First-principles data

Formula & Space group & Case & Method & Remark & Result \\
\hline
Si(100)-(2×1), with one OH and one H on each dimer, and every OH on the same side of the row & - & etch step (*Si)2(*SiH)Si(OH) + HF(g) → (*Si)2SiF(OH) + *SiH2 (HF breaking the Si-Si dimer bond), 1.18 nm² cell & rev-vdW-DF2//r2SCAN+rVV10 & r2SCAN+rVV10 missed its lab check on barriers; a higher saddle may lie on the way; a lower path may exist & activation energy E$_a$, referenced to the adsorbed state 1.76 eV; apparent activation barrier relative to the separated reactants 1.06 eV; barrier height for the reverse reaction 2.41 eV \\
amorphous gallium-zinc oxide (2:1 Ga:Zn) & - & O atom (neighbours Ga at 1.86 Å (which has 4 O), Ga at 1.95 Å (5 O), Ga at 1.99 Å (3 O); 2.07 Å from the defect) at an O vacancy holding two H (charge 0; as two H on metals; the missing O was bonded to 3 Ga; nearest metals Ga at 1.6 Å, Ga at 2.2 Å, Ga at 3.1 Å, Zn at 3.2 Å and Ga at 3.3 Å) & r2SCAN ΔSCF & not checked against measurements; a learned potential made the glass & ΔBE(O 1s) relative to the O mean in the defect-free film 0.47 eV \\
nickel monoaluminide (NiAl) & Pm$\bar{3}$m, No. 221 & [001]-oriented step edge on the (110) face, unreconstructed, one layer high, from the vicinal (320) surface with terraces 10.1 Å wide, lowest-energy edge termination in PBEsol at midway chemical potentials, whose least coordinated atom is Al with 8 neighbours, with 0.5 more Al atoms per period than the crystal and its terraces would have & r2SCAN+rVV10 on rescaled PBEsol geometries & such dipoles came out smaller than the few measured ones & step dipole moment per repeat unit (positive when it reduces the work function) 0.270 D \\
CuAu-I ordered InGaAs2 & P-4m2 & Sb on Ga's site, In and Ga in alternate (001) planes (the real alloy is mostly random), charge +2, atom: As with 1 Ga at 2.53 Å, 1 Sb at 2.63 Å and 2 In at 2.67 Å, 2.6 Å from the defect & PBEsol ΔSCF on r2SCAN geometries & such values missed their lab check; one k-point can split like atoms by about 0.3 eV; less sure, as charge may have moved towards the hole & ΔBE(As 3d) vs. defect-free bulk 0.81 eV \\
dissociation of adsorbed SiHCl$_2$ into adsorbed SiCl$_2$ and H on Ni(111) & - & - & rev-vdW-DF2 & the saddle is mainly another motion than the bond's breaking & d(Si–H) at the transition state for the bond being cleaved 1.50 Å; abs(ν$_{imag}$) at the TS, rigid slab 27 cm^-1; total net Bader charge of the adsorbed species in the TS geometry -0.04 e; zero-point energy correction to the forward activation energy -0.01 eV \\
gas-phase reaction Al(C2H5)2(CH3) → Al(C2H5)(CH2)(CH3) + CH3 & - & - & CCSD(T)//PBE0-D3(BJ) & not checked against measurements & ΔH$_r$(T = 298 K) 336.0 kJ/mol \\
oxidation of the Si-Sn bond in the SiGeSn cluster model SiF$_3$-SnH$_3$ by aqueous peracetic acid & - & 3 further explicit waters, etchant at 1 mol/L, multistep oxidation & ωB97M-V/SMD//B3LYP-D4 & this method missed its lab check & electronic part (gas phase) of the Gibbs activation barrier at 25 °C 21.1 kJ/mol; implicit solvation contribution to the free energy barrier at 25 °C -38.5 kJ/mol; ΔZPE‡ at 25 °C 1.5 kJ/mol; thermal enthalpy contribution to ΔG‡ at 25 °C -1.6 kJ/mol; contribution of the entropy of activation to ΔG‡ at 25 °C (−TΔS‡) 58.6 kJ/mol \\
alpha-quartz silicon dioxide & P3$_2$21, No. 154 & Sn$_\text{Si}$-C$_\text{O}$ complex, charge -1, spin 1/2, about C1 symmetry, nucleus: O with 2 Si at 1.60 to 1.61 Å, 3.22 Å from the atom with the most spin & HSE & - & ¹⁷O A-tensor eigenvalue of smallest magnitude -3.47 MHz; principal component of A(¹⁷O) with the second-largest magnitude -3.51 MHz; ¹⁷O HFC principal value A$_{ii}$ (greatest in magnitude) -6.56 MHz; A$_{iso}$^core(¹⁷O) 0.55 MHz \\
gas-phase dissociative electron attachment e⁻ + nBuOH → CH3CH2CH2CHOH⁻ + H & - & parent molecule: 1-butanol & CCSD(T)//ωB97X-D3(BJ) & not checked against measurements & thermodynamic threshold (T = 0 K) 4.09 eV \\
gaseous Lu(OH)3 & - & name: trihydroxolutetium & ωB97M-V//ωB97X-D3(BJ) & - & ΔE for cation relaxation from the neutral equilibrium structure -0.64 eV; anion relaxation energy (E$_{relaxed}$ − E$_{neutral}$ geometry) -0.23 eV \\
amorphous InGaZnO4 (cooled at 270 K/ps) & - & In atom (bonded to 6 O at 2.07 to 2.32 Å), defect-free, quenched sample 2 & LAK on r2SCAN geometries & such values missed their lab check, which had only other elements; a learned potential made the glass; the sign means little, as η is near 1 & ¹¹⁵In nuclear quadrupole coupling constant (C_Q) 272 MHz \\
dissociation of adsorbed CH$_3$CO into adsorbed CH$_3$C and O on Ru(0001) & - & - & rev-vdW-DF2 & not checked against measurements & ΔE$_{rxn}$ (species adsorbed separately) -1.22 eV \\
α-aluminium oxide & - & vacancy-assisted diffusion of substitutional Si on Al sites, path: the lowest for long-range travel within one plane, charge -2 & r²SCAN & not checked against measurements & lowest eigenvalue of the saddle-point elastic dipole tensor relative to the orientation-averaged ground state (positive for lattice expansion) -2.1 eV; middle eigenvalue of ΔP = P$_{saddle}$ − ⟨P$_{ground}$ state⟩, with ⟨ ⟩ the average over orientations (positive for lattice expansion) 10.0 eV; maximum eigenvalue of the elastic dipole difference P$_{saddle}$ − ⟨P$_{gs}$⟩, with ⟨ ⟩ the average over orientations (positive = expansive) 13.5 eV \\
the gas-phase ion-pair formation e⁻ + Mo(NH2)2 → Mo(NH2)⁺ + NH2⁻ + e⁻ & - & - & ωB97M-V//ωB97X-D3(BJ) & not checked against measurements & thermodynamic threshold (T = 0 K) 9.67 eV \\
thermal ALD of TiAl on Al-terminated γ-TiAl(110) from TiF4, then AlH3(N(CH3)3) & - & doses: 10 Pa for 2 s then 100 Pa for 10 s, with 5 s purges & a mean-field microkinetic model on RPBE//rev-vdW-DF2 (worse than guessing on published processes) & this model missed its lab check; some by-products' volatility is assumed; no growth of TiAl, with solid TiH2 favoured; that may be false, as this functional puts deposition too far uphill; not yet steady & net GPC (Al, 100 °C) 0.00 atoms/nm²; net GPC (Ti, 100 °C) 0.00 atoms/nm² \\
gaseous Co(NH2)2 & - & name: diamidocobalt & ωB97M-V//ωB97X-D3(BJ) & not checked against measurements & adiabatic ionization potential 8.14 eV; AEA 0.98 eV; vertical detachment energy of the anion 1.15 eV \\
the reaction cyclo[C(CHCH3)CHCHCHCH]* → cyclo[C(CHCH2)CHCHCHCH]* + H* on Rh(111) & - & - & harmonic transition-state theory on RPBE//rev-vdW-DF2 & - & decadic logarithm of the forward rate coefficient in s⁻¹ at 200 °C 5.9; decadic logarithm of the forward rate coefficient in s⁻¹ at 300 °C 7.1; decadic logarithm of the forward rate coefficient in s⁻¹ at 400 °C 7.9; log₁₀(k_−1/s⁻¹), reverse step, per site with θ = 1 for each reacting adsorbate, T = 300 °C 6.9; log10 γ at 300 °C, γ = reaction probability per gas-surface collision 0.0 \\
polar orthorhombic (Pca21) Hf0.5Zr0.5O2 & - & (011) film at -2% biaxial strain, one quasi-random Hf16Zr16O64 cell, single domain, axis 1 the long one and 3 along the polarization as counted from fluorite & DFT-LDA & not checked against measurements & elastic stiffness constant C$_{44}$ 90 GPa; elastic stiffness constant C$_{55}$ 105 GPa; elastic stiffness constant C$_{66}$ 147 GPa \\
NiSi$_2$P$_3$ & Imm2, No. 44 & r2SCAN structure, axes a < c < b & r2SCAN + Boltzmann transport with a constant mean free path & not checked against measurements & transverse ordinary magnetoresistance Δρ/ρ$_0$ (three-axis mean, B × mean free path = 100 T·nm) 1.3 %; transverse ordinary magnetoresistance Δρ/ρ$_0$ (three-axis mean, B × mean free path = 1000 T·nm) 41 %; orbital Δρ$_∥$/ρ$_0$ averaged over three axes at Bℓ = 100 T·nm 0.55 %; orbital Δρ$_∥$/ρ$_0$ averaged over three axes at Bℓ = 1000 T·nm 17 % \\
an isolated pair of neutral Ca and Br atoms & - & lowest electronic state found, relative to the separate atoms & scalar-relativistic CCSD(T) & not checked against measurements & interaction energy at a separation of 0.9 Å 195.0 eV; interaction energy at a separation of 1 Å 129.4 eV; interaction energy at a separation of 1.1 Å 86.92 eV; interaction energy at a separation of 1.3 Å 41.37 eV; interaction energy at a separation of 1.4 Å 28.89 eV; interaction energy at a separation of 1.5 Å 19.59 eV \\
Co replacing Si at the commensurate interface of B20 CoSi(001) with O-terminated α-quartz SiO$_2$(0001) & - & substituting on the most compressed Si site, one antisite atom per 1.54 nm², matched at 8:7 surface cells, rotated by 0°, SiO2 strained by 2.9% and 1.8% & r²SCAN & not checked against measurements; an idealized interface, with no sites tried inside the SiO2; the partner has distorted; the host has moments that may be an artifact; the interface was relaxed in a higher electronic state & segregation energy from substitutional solution in the CoSi bulk (negative when the solute is bound) 0.04 eV \\
CNH$_2$* dissociation into NH$_2$* and C* on the Si-terminated TaSi$_2$(10$\bar{1}$2) surface & - & - & r2SCAN+rVV10//rev-vdW-DF2 & the same calculation in rev-vdW-DF2 missed its lab check; the surface itself rearranges & barrier height from the adsorbed reactant to the transition state 1.20 eV \\
gas-phase reaction BiH2(vinyl) → BiH2 + vinyl & - & - & a collision-limit estimate on PBE0-D3(BJ) & not checked against measurements & log10(k∞,max/s⁻¹) at 200 °C -7.0; log10(k∞,max/s⁻¹) at 300 °C -2.6; log10(k∞,max/s⁻¹) at 400 °C 0.5 \\
gas-phase ion-pair formation e⁻ + Ni(CNMe) → Ni⁺ + CNMe⁻ (as loosely held pieces) + e⁻ & - & CNMe: methyl isocyanide & ωB97M-V//ωB97X-D3(BJ) & not checked against measurements; unsure, as CCSD(T) disagrees & thermodynamic threshold (T = 0 K) 8.97 eV \\